Simulation summary

One HCl molecule in hydrogenated amorphous silicon carbonitride (a-SiCN:H, 21 at.% H, Si46N32C26H28 cell) (passing through a ring of 11 Si, 5 C and 6 N at one cell's bottleneck, centered 1.77 Å from the nearest atom of the glass before gas insertion, closest approach H to H 1.42 Å) was studied in transition-state theory on r2SCAN+rVV10 (remark: not checked against measurements; the glass is a bond-switching model; for the intact gas, which may also react with the glass; uncertain by an order of magnitude or more; a real film may be far more permeable), where its log10(P in mol/m/s/Pa) for the given cell, dilute-gas regime, 200 °C equals -24.6 and its log10(P in mol/m/s/Pa) for the given cell, dilute-gas regime, 400 °C equals -21.7.

One Ar atom in BPSG dielectric containing three boron and two phosphorus atoms per 14 silicon atoms (represented by Si28B6P4O75) was studied in transition-state theory on r2SCAN on r2SCAN+rVV10 geometries (remark: not checked against measurements; the glass is a bond-switching model; uncertain by an order of magnitude or more; a real film may be far more permeable), where its log10 of the permeability coefficient in mol/(m·s·Pa) at infinite dilution and 25 °C, median over 5 simulation cells equals -35.0, its log10 of the permeability coefficient in mol/(m·s·Pa) at infinite dilution and 200 °C, median over 5 simulation cells equals -27.2, its log10 of the permeability coefficient in mol/(m·s·Pa) at infinite dilution and 400 °C, median over 5 simulation cells equals -23.2 and its log10 of the permeability coefficient in mol/(m·s·Pa) at infinite dilution and 900 °C, median over 5 simulation cells equals -19.2.

One CH4 molecule in bond-switching model of amorphous SiO2 at normal density was studied in transition-state theory on rev-vdW-DF2 on r2SCAN+rVV10 geometries (remark: not checked against measurements; the glass is a bond-switching model; uncertain by an order of magnitude or more; a real film may be far more permeable), where its log10 of the permeability coefficient in mol/(m·s·Pa) at infinite dilution and 25 °C, median over 5 simulation cells equals -41.9, its log10 of the permeability coefficient in mol/(m·s·Pa) at infinite dilution and 200 °C, median over 5 simulation cells equals -32.1, its log10 of the permeability coefficient in mol/(m·s·Pa) at infinite dilution and 400 °C, median over 5 simulation cells equals -27.1 and its log10 of the permeability coefficient in mol/(m·s·Pa) at infinite dilution and 900 °C, median over 5 simulation cells equals -21.9.

One H2O molecule in porous organosilicate glass (SiCOH) with a CH3:Si ratio of 2:3 (Si27C18O45H54 model) (single-cell bottleneck, center-to-nearest-atom distance 2.9 Å in the pristine glass, closest approach 2.08 Å between H and O) was studied in transition-state theory on r2SCAN+rVV10 (remark: this method missed its lab check on average over such films; the glass is a bond-switching model; a lower path may be missing; uncertain by an order of magnitude or more; a real film may be far more permeable), where its log10(P in mol/m/s/Pa) for the given cell, dilute-gas regime, 200 °C equals -11.6 and its log10(P in mol/m/s/Pa) for the given cell, dilute-gas regime, 400 °C equals -12.1.

One CO molecule in hydrogenated amorphous silicon carbide (SiC:H) with 42% H (modelled as Si40C44H60) (at one cell's bottleneck, in a ring of 10 Si and 10 C atoms, centred 1.61 Å from the nearest atom of the undisturbed glass, closest contact C to H 1.85 Å) was studied in transition-state theory on r2SCAN+rVV10 (remark: not checked against measurements; the glass is a bond-switching model; for the intact gas, which may also react with the glass; uncertain by an order of magnitude or more; a real film may be far more permeable), where its log10(P in mol/m/s/Pa) for the given cell, dilute-gas regime, 25 °C equals -45.9, its log10(P in mol/m/s/Pa) for the given cell, dilute-gas regime, 200 °C equals -34.7 and its log10(P in mol/m/s/Pa) for the given cell, dilute-gas regime, 400 °C equals -29.0.

One triplet O2 molecule in amorphous SiBCN with 8% H (modelled as Si28B24N54C8H10) (at one cell's bottleneck, in a ring of 2 Si, 5 B, 2 C and 5 N atoms, centred 1.31 Å from the nearest atom of the undisturbed glass, closest contact O to H 1.96 Å) was studied in transition-state theory on r2SCAN+rVV10 (remark: not checked against measurements; the glass is a bond-switching model; the search can miss sites where the gas takes an electron or reacts; for the intact gas, which may also react with the glass; uncertain by an order of magnitude or more; a real film may be far more permeable), where its log10(P in mol/m/s/Pa) for the given cell, dilute-gas regime, 200 °C equals -30.4 and its log10(P in mol/m/s/Pa) for the given cell, dilute-gas regime, 400 °C equals -25.9.

Within transition-state theory on r2SCAN+rVV10, one NH3 molecule in hybrid organosilica glass (SiCOH) with CH2 substituted for one in four bridging oxygens (simulation cell Si32C16O48H32) (single-cell bottleneck, center-to-nearest-atom distance 1.67 Å in the pristine glass, closest approach 2.08 Å between H and O) (remark: not checked against measurements; the glass is a bond-switching model; may hold only below about 10^4 Pa; uncertain by an order of magnitude or more; a real film may be far more permeable) is found to have a log10(P in mol/m/s/Pa) for the given cell, dilute-gas regime, 25 °C of -16.4.

One NO molecule in hydrogenated amorphous silicon carbonitride (SiCN:H) with 39% H (modelled as Si36N22C28H54) (at one cell's bottleneck, centred 1.95 Å from the nearest atom of the undisturbed glass, closest contact N to H 2.12 Å) was studied in transition-state theory on r2SCAN+rVV10 (remark: not checked against measurements; the glass is a bond-switching model; the search can miss sites where the gas takes an electron or reacts; uncertain by an order of magnitude or more; a real film may be far more permeable), where its log10(P in mol/m/s/Pa) for the given cell, dilute-gas regime, 25 °C equals -18.7, its log10(P in mol/m/s/Pa) for the given cell, dilute-gas regime, 200 °C equals -17.4 and its log10(P in mol/m/s/Pa) for the given cell, dilute-gas regime, 400 °C equals -16.7.

One H2O molecule in amorphous SiOₓ with x = 1.5 (modelled as Si44O66) (at one cell's bottleneck, in a ring of 7 Si and 6 O atoms, centred 1.92 Å from the nearest atom of the undisturbed glass, closest contact H to O 1.60 Å) was studied in transition-state theory on r2SCAN+rVV10 (remark: not checked against measurements; the glass is a bond-switching model; uncertain by an order of magnitude or more; a real film may be far more permeable), where its log10(P in mol/m/s/Pa) for the given cell, dilute-gas regime, 200 °C equals -19.2, its log10(P in mol/m/s/Pa) for the given cell, dilute-gas regime, 400 °C equals -18.2 and its log10(P in mol/m/s/Pa) for the given cell, dilute-gas regime, 900 °C equals -17.1.

One HF molecule in amorphous silicon oxycarbide with 9% C and no H (modelled as Si42C10O64) was studied in transition-state theory on PBE0-D3(BJ) on r2SCAN+rVV10 geometries (remark: not checked against measurements; the glass is a bond-switching model; for the intact gas, which may also react with the glass; uncertain by an order of magnitude or more; a real film may be far more permeable; in some cells a lower path may be missing, or one of the path's saddles is unconfirmed, so the barrier may be too low), where its log10 of the permeability coefficient in mol/(m·s·Pa) at infinite dilution and 200 °C, median over 5 simulation cells equals -14.7, its log10 of the permeability coefficient in mol/(m·s·Pa) at infinite dilution and 400 °C, median over 5 simulation cells equals -14.7 and its log10 of the permeability coefficient in mol/(m·s·Pa) at infinite dilution and 900 °C, median over 5 simulation cells equals -14.7.

Within transition-state theory on r2SCAN+rVV10, one H2O molecule in a-SiOCN containing 11 at.% H (Si40O40N18C10H14 cell) (single-cell bottleneck, center-to-nearest-atom distance 3.09 Å in the pristine glass, closest approach 2.18 Å between H and O) (remark: not checked against measurements; the glass is a bond-switching model; for the intact gas, which may also react with the glass; the top is approximate, as no saddle converged; uncertain by an order of magnitude or more; a real film may be far more permeable) is found to have a log10(P in mol/m/s/Pa) for the given cell, dilute-gas regime, 200 °C of -9.8 and a log10(P in mol/m/s/Pa) for the given cell, dilute-gas regime, 400 °C of -11.0.

One H2O molecule in OSG network (SiCOH) of composition Si30C10O55H30 with a third as many CH3 groups as silicon atoms was studied in transition-state theory on r2SCAN+rVV10 (remark: not checked against measurements; the glass is a bond-switching model; uncertain by an order of magnitude or more; a real film may be far more permeable; in some cells one of the path's saddles is unconfirmed, so the barrier may be too low, or a lower path may be missing), where its log10 of the permeability coefficient in mol/(m·s·Pa) at infinite dilution and 200 °C, median over 5 simulation cells equals -15.3 and its log10 of the permeability coefficient in mol/(m·s·Pa) at infinite dilution and 400 °C, median over 5 simulation cells equals -15.1.

Within transition-state theory on r2SCAN+rVV10, one Ne atom in HfSiO4 with an amorphous structure (at the bottleneck of one simulation cell, within a ring of 2 Hf, 3 Si and 5 O, centered 2.26 Å from the nearest atom of the unperturbed glass, shortest contact Ne···O 2.47 Å) (remark: not checked against measurements; a learned potential made the glass; the top is approximate, as no saddle converged; uncertain by an order of magnitude or more; a real film may be far more permeable) is found to have a log10(P in mol/m/s/Pa) for the given cell, dilute-gas regime, 25 °C of -20.6, a log10(P in mol/m/s/Pa) for the given cell, dilute-gas regime, 200 °C of -18.1, a log10(P in mol/m/s/Pa) for the given cell, dilute-gas regime, 400 °C of -16.8 and a log10(P in mol/m/s/Pa) for the given cell, dilute-gas regime, 900 °C of -15.5.

Within transition-state theory on r2SCAN+rVV10, one Ar atom in Nb2O5 with an amorphous structure (one amorphous cell, at its Nb6O6 ring bottleneck, nearest atom 1.82 Å from the center in the gas-free matrix, minimum penetrant–matrix distance Ar–O 2.63 Å) (remark: not checked against measurements; a learned potential made the glass; bonds of the glass change; the top is approximate, as no saddle converged; uncertain by an order of magnitude or more; a real film may be far more permeable) is found to have a log10(P in mol/m/s/Pa) for the given cell, dilute-gas regime, 25 °C of -45.2, a log10(P in mol/m/s/Pa) for the given cell, dilute-gas regime, 200 °C of -33.8 and a log10(P in mol/m/s/Pa) for the given cell, dilute-gas regime, 400 °C of -28.0.

Within transition-state theory on r2SCAN on r2SCAN+rVV10 geometries, one Ar atom in a-Si:H supercell of composition H12Si108 (hydrogen atomic fraction 10%) (remark: not checked against measurements; a learned potential made the glass; uncertain by an order of magnitude or more; a real film may be far more permeable) is found to have a log10 of the permeability coefficient in mol/(m·s·Pa) at infinite dilution and 25 °C, median over 5 simulation cells of -89.5, a log10 of the permeability coefficient in mol/(m·s·Pa) at infinite dilution and 200 °C, median over 5 simulation cells of -61.7 and a log10 of the permeability coefficient in mol/(m·s·Pa) at infinite dilution and 400 °C, median over 5 simulation cells of -47.6.

Within transition-state theory on r2SCAN+rVV10, one N2 molecule in SiN:H (amorphous, H content 20 at.%, model Si44N62H26) (remark: not checked against measurements; the glass is a bond-switching model; for the intact gas, which may also react with the glass; uncertain by an order of magnitude or more; a real film may be far more permeable) is found to have a log10 of the permeability coefficient in mol/(m·s·Pa) at infinite dilution and 25 °C, median over 5 simulation cells of -65.2, a log10 of the permeability coefficient in mol/(m·s·Pa) at infinite dilution and 200 °C, median over 5 simulation cells of -46.9 and a log10 of the permeability coefficient in mol/(m·s·Pa) at infinite dilution and 400 °C, median over 5 simulation cells of -37.5.

One Ar atom in GeS2 with an amorphous structure (single-cell bottleneck, center-to-nearest-atom distance 2.34 Å in the pristine glass, closest approach 3.11 Å between Ar and S) was studied in transition-state theory on r2SCAN+rVV10 (remark: not checked against measurements; a learned potential made the glass; what the saddle joins is unconfirmed; the barrier is only a lower bound for its path; uncertain by an order of magnitude or more; a real film may be far more permeable), where its log10(P in mol/m/s/Pa) for the given cell, dilute-gas regime, 25 °C equals -24.6, its log10(P in mol/m/s/Pa) for the given cell, dilute-gas regime, 200 °C equals -20.6 and its log10(P in mol/m/s/Pa) for the given cell, dilute-gas regime, 400 °C equals -18.5.

Within transition-state theory on r2SCAN on r2SCAN+rVV10 geometries, one NH3 molecule in amorphous organosilicate dielectric (SiCOH) containing one -CH3 group per silicon atom (simulated as Si22C22O33H66) (remark: not checked against measurements; the glass is a bond-switching model; uncertain by an order of magnitude or more; a real film may be far more permeable; in some cells what the saddle joins is unconfirmed, or the barrier is only a lower bound for its path, or a lower path may be missing, or one of the path's saddles is unconfirmed, so the barrier may be too low, or the top is approximate, as no saddle converged, or the gas only turns or shifts at the saddle) is found to have a log10 of the permeability coefficient in mol/(m·s·Pa) at infinite dilution and 25 °C, median over 5 simulation cells of -18.9, a log10 of the permeability coefficient in mol/(m·s·Pa) at infinite dilution and 200 °C, median over 5 simulation cells of -17.4 and a log10 of the permeability coefficient in mol/(m·s·Pa) at infinite dilution and 400 °C, median over 5 simulation cells of -16.5.

Within transition-state theory on rev-vdW-DF2 on r2SCAN+rVV10 geometries, one HF molecule in non-crystalline SiO2 with 1 mol of OH per 6 mol of Si (simulation cell Si36O75H6) (remark: not checked against measurements; the glass is a bond-switching model; uncertain by an order of magnitude or more; a real film may be far more permeable; in some cells a lower path may be missing) is found to have a log10 of the permeability coefficient in mol/(m·s·Pa) at infinite dilution and 200 °C, median over 5 simulation cells of -17.4 and a log10 of the permeability coefficient in mol/(m·s·Pa) at infinite dilution and 400 °C, median over 5 simulation cells of -16.7.

Within transition-state theory on r2SCAN+rVV10, one H2 molecule in amorphous C96H54 (a-C:H, [H] = 36 at.%) (closest guest–host pair H···H at 1.77 Å, in one cell's bottleneck centred 1.69 Å from the nearest atom of the glass without the guest) (remark: this method missed its lab check on average over such films; the glass is a bond-switching model; uncertain by an order of magnitude or more; a real film may be far more permeable) is found to have a log10(P in mol/m/s/Pa) for the given cell, dilute-gas regime, 25 °C of -25.3, a log10(P in mol/m/s/Pa) for the given cell, dilute-gas regime, 200 °C of -20.9 and a log10(P in mol/m/s/Pa) for the given cell, dilute-gas regime, 400 °C of -18.6.